Simulation summary

Compound & Symmetry & measured & Theory & Remark & Result \\
\hline
LiLu$_4$RhSi$_4$ & P2$_1$/m & - & DFT-r2SCAN & - & formation energy from the elements -0.84 eV atom⁻¹ \\
Mg$_3$CoO$_4$ & Pm$\bar{3}$m & - & r²SCAN+U & - & maximum magnetic moment on an individual atom 2.56 μ_B; net magnetization 0.00 T; energy gain of the FM state over the most stable alternative spin configuration -100 meV per magnetic atom \\
Sr$_4$Fe$_4$O$_{11}$ & I4/mmm & - & r²SCAN+U & - & net spin moment 0.00 μB per atom \\
KTa(BO3)2 & R-3c & - & DFT-r2SCAN & - & average volume per atom 12.6 Å3/atom \\
ZnHfN$_2$ & P3m1 & - & DFT-r2SCAN & - & high-frequency dielectric constant ε$_∞$ (r2SCAN) 7.47 \\
CuNi$_2$O$_3$ & Immm & - & r²SCAN+U & - & maximum magnetic moment on an individual atom 1.64 μ_B; net magnetization 0.00 T; magnitude of the spin polarisation P at the Fermi energy 0.0 % \\
Li$_3$Ni$_4$Ge$_2$ & P$\bar{3}$m1 & - & DFT-r2SCAN & the magnetic order is undecided & maximum magnetic moment on an individual atom 0.16 μ_B; net magnetization 0.05 T; magnitude of the spin polarisation P at the Fermi energy 14 %; energy gain of the FM state over the most stable alternative spin configuration 2 meV per magnetic atom \\
MgCl$_2$ & Pnma & MgCl2 (R-3m): band gap = 9.2 eV & DFT-HSE06 & - & calculated E$_g$ (direct) 6.70 eV \\
PdSb$_2$O$_6$ & P$\bar{3}$1m & - & DFT-r2SCAN & - & mass per unit volume 6.69 g/cm3; cohesive energy E$_c$ 4.13 eV atom⁻¹ \\
K$_2$Ni$_3$F$_9$ & P$\bar{3}$m1 & - & r²SCAN+U & - & mass per unit volume 3.90 g/cm3; decomposition energy (negative if stable) 43 meV atom⁻¹; total density of states (TDOS) at E$_F$ 0.14 per eV per atom \\
TlSbB$_2$O$_6$ & Ama2 & - & DFT-HSE06 & - & calculated E$_g$ (direct) 5.08 eV \\
MnI$_2$ & P4$_2$/nmc & MnI2 (CdI2 type, P-3m1): density = 5.04 g/cm³ (from neutron lattice constants) & r²SCAN+U+rVV10 & - & mass per unit volume 4.41 g/cm3 \\
TlCuThSe$_3$ & Cmcm & - & the Bethe-Salpeter equation (on r²SCAN's bands) & - & BSE binding energy of the lowest singlet exciton 0.246 eV; energy of the lowest singlet exciton relative to the lowest triplet 30.2 meV \\
CsLi$_2$TaS$_4$ & Ama2 & - & DFT-PBE & - & net spin moment 0.00 μB per atom \\
PbC$_6$ClF & P$\bar{1}$ & - & r²SCAN+rVV10 & - & formation energy from the elements -0.65 eV atom⁻¹ \\
CuB6S2 & C2/m, No. 12 & - & DFT-PBE & - & average volume per atom 10.8 Å3/atom \\